PBEsol run on LaYO4 (space group P1) finished: lowest optical phonon at the zone centre (negative if imaginary) = 121.7 cm⁻¹, mean electronic relative permittivity = 4.375, long-wavelength refractive index (mean over directions) = 2.092
r²SCAN run on TaNb2TiN4 (space group P3m1), with the lattice vectors of TaNb2VN4 finished: phonon-limited resistivity at 300 K = 47.3 μΩ cm
PBEsol run on SnGe2Si5 (space group I-42m) finished: volume = 22.2 Å³/atom
LDA run on PdSeO4 (space group C2/c) finished: calculated smallest direct gap = 1.442 eV
r²SCAN+D3(BJ)-ATM run on KZn2BSe3Cl2 (space group R32) finished: mean electron effective mass = 1.36 m_e
N12 run on SnC (space group P63mc) finished: volume = 15.7 Å³/atom
LDA run on Mo2Ag2Cu (space group I4mm), +0.8% [001] uniaxial strain finished: density of states within about 0.2 eV of the Fermi level = 0.710 states/eV per atom
rVV10 run on TiMoSSe3 (space group P3m1) finished: bulk modulus = 46 GPa
PBEsol run on Ba2LaSbO6 (space group C2/m) finished: mean electron effective mass = 0.59 m_e
DSH run on ordered CdBr1.5Cl1.5 (space group C2), at a pressure of 1 GPa finished: calculated smallest direct gap = 5.034 eV
PET-MAD-S 1.6 (machine-learned potential) run on Ag2YGaSe4 (space group I-4) (remark: without LO-TO splitting) finished: highest zone-center phonon frequency = 234 cm-1
HSEsol run on LaAg2Au2 (space group Immm) (remark: doubtful: the cell and its end members may not have kept one structure) finished: energy of mixing from LaAu4 and LaAg4 in the I4/mmm structure = -38.47 meV/atom
PET-MAD-S 1.6 (machine-learned potential) run on Ti2Mo2C3N (space group Cmmm) finished: volume = 10.2 Å³/atom
PBEsol run on Y2TiIn2 (space group Immm), with the lattice vectors of Y2ScIn2 finished: net magnetic moment = 0.38 μB/atom
HSE06 run on α-Ge3N4, -1.2% [11-20] uniaxial strain finished: calculated smallest direct gap = 3.940 eV
MACE-MPA-0 (machine-learned potential) run on MgScTi (space group P4/nmm) finished: shear modulus (Hill average) = 24.61 GPa, Young's modulus (Hill average) = 63.28 GPa, elastic constant C11 = 96.05 GPa, elastic constant C12 = 1.70 GPa, elastic constant C13 = 46.76 GPa, elastic constant C33 = 64.11 GPa